Simulation summary

Formula, Space group, System, Method, Result
SrBi2HfO6, R3, under an applied pressure of 9 GPa, SevenNet-l3i5 (machine-learned potential), minimum optical phonon frequency ω_min at the Γ point (imaginary modes negative) 97.38 cm-1
W5NbAl2, P-4m2, -, GGA-PBEsol, minimum optical phonon frequency ω_min at the Γ point (imaginary modes negative) 123.0 cm-1; basal-plane resistivity due to electron-phonon scattering at room temperature 24.09 μΩ cm; phonon contribution to the c-axis resistivity at room temperature 23.83 μΩ cm; EPC constant λ 0.260; electronic MFP λe (T = 300 K) 8.633 nm
CdMg2STe2, C222, -, PET-OMAD-S (machine-learned potential), minimum optical phonon frequency ω_min at the Γ point (imaginary modes negative) 24.31 cm-1
Cd3ZnSTe3, P3m1, -, Stillinger-Weber (force field), minimum optical phonon frequency ω_min at the Γ point (imaginary modes negative) 37.90 cm-1
Ti4ZrN4, I4/m, -, GGA-PBEsol, minimum optical phonon frequency ω_min at the Γ point (imaginary modes negative) 189.9 cm-1
BaCu2GeS4, P3_121, -, GGA-PBEsol, minimum optical phonon frequency ω_min at the Γ point (imaginary modes negative) 47.38 cm-1
Cs2K2Mg4SbAs3, I4mm, +0.75% biaxial strain in the (001) plane, r²SCAN, minimum optical phonon frequency ω_min at the Γ point (imaginary modes negative) 49.65 cm-1
PdIr2Si2, P-3m1, -, GGA-PBEsol, minimum optical phonon frequency ω_min at the Γ point (imaginary modes negative) 111.5 cm-1
MgSc2O4, Fd-3m, -, r²SCAN, "minimum optical phonon frequency ω_min at the Γ point (imaginary modes negative) 132.3 cm-1; directionally averaged lattice thermal conductivity κL at room temperature 23.67 W/mK; κl,avg (300 K, no isotope scattering) 23.85 W/mK"
ordered NaGaSe1.5Te0.5, C2, lattice parameters set to Ag2Ga2Se3Te values, r²SCAN, minimum optical phonon frequency ω_min at the Γ point (imaginary modes negative) 32.67 cm-1
Ru2PtNi, Cmmm, -, GGA-PBEsol, minimum optical phonon frequency ω_min at the Γ point (imaginary modes negative) 89.00 cm-1; EPC constant λ 0.624; electronic MFP λe (T = 300 K) 3.469 nm
VCo3Al2, P4/mmm, +2.4% uniaxial strain along [001], GGA-PBEsol, minimum optical phonon frequency ω_min at the Γ point (imaginary modes negative) 153.0 cm-1
ordered Cs2AuP0.5As0.5, Amm2, -, r²SCAN, minimum optical phonon frequency ω_min at the Γ point (imaginary modes negative) 30.49 cm-1
ordered CaSn0.5Ge0.5Se2, P2/m, -1.5% equibiaxial strain in (001), MACE-MPA-0 (machine-learned potential), minimum optical phonon frequency ω_min at the Γ point (imaginary modes negative) -40.58 cm-1
BaSrCdTeO6, Cm, -, SevenNet-0 (machine-learned potential), minimum optical phonon frequency ω_min at the Γ point (imaginary modes negative) 15.21 cm-1
NaBrF2, P6_3/mmc, lattice parameters set to NaClF2 values, GGA-PBEsol, minimum optical phonon frequency ω_min at the Γ point (imaginary modes negative) -51.03 cm-1; average high-frequency dielectric constant 2.529; long-wavelength index of refraction (isotropic average) 1.590